Computed values

Task: estimate the PBEsol ΔSCF on r2SCAN geometries result for a F atom occupying an O lattice site (FO) in α-quartz GeO₂ (P3₁21, trigonal) (charge -1, atom: Ge with 3 O at 1.79 to 1.86 Å, 1 F at 1.88 Å and 1 Ge at 2.48 Å, 1.3 Å from the defect) (remark: such values missed their lab check).
Answer: core-level Ge 2p binding-energy shift (relative to the perfect crystal) -1.28 eV

Q: What does LAK on r2SCAN geometries give for an O atom (bonded to 2 In, 1 Ga and 1 Zn; 3.52 Å from the defect) at interstitial H (charge +1; as a hydroxyl; nearest metals Zn at 2.4 Å, In at 2.7 Å, Ga at 2.8 Å, In at 2.8 Å and Zn at 3.0 Å) in amorphous phase of In-Ga-Zn-O with 5:1:3 cation stoichiometry (remark: such values missed their lab check; a learned potential made the glass)?
A: The quadrupole coupling C_Q of ¹⁷O is 3.38 MHz.

Q: What does transition-state theory on r2SCAN+rVV10 give for the etch step HCl(g) → Cl (on 3 Ag) + H (on 3 Ag) (HCl breaking its H-Cl bond) on (111)-oriented silver with a clean surface (surface unit cell of 1.15 nm²) (remark: not checked against measurements)?
A: The log10 of the rate of crossing the barrier in s⁻¹ (from the gas at 1 Torr, per free site, 25 °C) is 1.9, the log10 of the rate of crossing the barrier in s⁻¹ (from the gas at 1 Torr, per free site, 250 °C) is 2.7, the log10 of the rate of crossing the barrier in s⁻¹ (from the gas at 1 Torr, per free site, 600 °C) is 3.4, the log10 of the rate constant of crossing the barrier in s⁻¹ (from the adsorbed state, 25 °C) is 6.3, the log10 of the rate constant of crossing the barrier in s⁻¹ (from the adsorbed state, 250 °C) is 8.7 and the log10 of the rate constant of crossing the barrier in s⁻¹ (from the adsorbed state, 600 °C) is 10.0.

Task: estimate the rev-vdW-DF2 result for the Langmuir-Hinshelwood step hfac* + H₂O* → Hhfac* + OH* on Ir(111) (Hhfac: hexafluoroacetylacetone (enol), hfac: hexafluoroacetylacetonate) (remark: not checked against measurements).
Answer: reaction energy (each species adsorbed separately) 0.20 eV